Simulation summary

| formula | space group | case | functional | remark | result |
|---|---|---|---|---|---|
| monoclinic ordered W0.5Mo0.5STe | Pm, No. 6 | - | PET-MAD-S 1.6 (machine-learned potential) | doubtful: it includes the strain energy of another functional's geometry | formation energy per atom -0.5 eV atom⁻¹ |
| InBSb2 | P3m1 | - | PBEsol | - | min. optical phonon freq. at Γ (imag. as negative) 25.67 1/cm |
| orthorhombic W2MoSi6 | C222, No. 21 | - | PBEsol | - | bulk elastic modulus 230 GPa |
| tetragonal HfNb2N3 | I4/mmm, No. 139 | - | r2SCAN | - | mean atomic volume 11 Å³/atom |
| LiGaMo2O8 | P-1 | -1.2% biaxial strain in the (010) plane | PBEsol | - | ε(0) 11 |
| HgSnAsBi | R3m | - | WC | - | DOS near EF (about ±0.2 eV) 0.438 states/eV per atom |
| monoclinic CsCuFeF6 | C2/c, No. 15 | - | PBE+U | - | total magnetic moment per atom 0.0 μB per atom |
| tetragonal ordered Zr0.5Ti0.5O2 | P4/nbm, No. 125 | - | PBE | doubtful | hole eff. mass (directional harmonic avg.) 2.886 m_e |
| InGaAl2Sb4 | Pmm2 | - | PET-OMAD-S (machine-learned potential) | - | mean atomic volume 30 Å³/atom |
| orthorhombic TiNbSi4 | F222, No. 22 | - | PBEsol | - | a 4.777 angstrom; cell parameter along the b axis 8.244 angstrom; c 8.584 angstrom; density ρ 4.973 g cm⁻³; average nearest-neighbor distance 2.535 angstrom; minimum distance from Ti to its nearest neighbors 2.561 angstrom |
| BiSbTe3 | R3m | -1.5% uniaxial strain along [11-20] | PBE+D3(BJ) | - | mean atomic volume 32 Å³/atom |
| tetragonal Ba3ZnP2S | P4/mmm, No. 123 | at 1.5 GPa | PET-MAD-S 1.6 (machine-learned potential) | - | min. optical phonon freq. at Γ (imag. as negative) 35.01 1/cm |
| orthorhombic ordered Cd0.25Zn0.75S0.25Te0.75 | Pmm2, No. 25 | - | Stillinger-Weber (force field) | - | Hill shear modulus 25.70 GPa; E_VRH 68.23 GPa; ν_VRH 0.328; speed of sound (longitudinal, polycrystalline) 4.269 km s⁻¹; speed of sound (shear waves, polycrystal) 2.162 km s⁻¹; Debye temperature ΘD from the average sound velocity 239.6 K |
| monoclinic HfZr2CN2 | C2/m, No. 12 | +0.5% biaxial strain in the (001) plane | PBEsol | - | a 16.88 angstrom; cell parameter along the b axis 3.252 angstrom; c 5.594 angstrom; density ρ 9.210 g cm⁻³; average nearest-neighbor distance 2.269 angstrom; minimum distance from Hf to its nearest neighbors 2.249 angstrom |
| orthorhombic ordered Si0.5Sn0.5 | Pmma, No. 51 | - | WC | - | min. optical phonon freq. at Γ (imag. as negative) 37.43 1/cm |
| tetragonal ZnPb3O4 | P4mm, No. 99 | +1% uniaxial strain along [100] | PBE+D3 | - | hole eff. mass (directional harmonic avg.) 1.988 m_e; strain energy per atom 0.032 meV atom⁻¹; uniaxial stress σ (positive in tension) 0.016 GPa |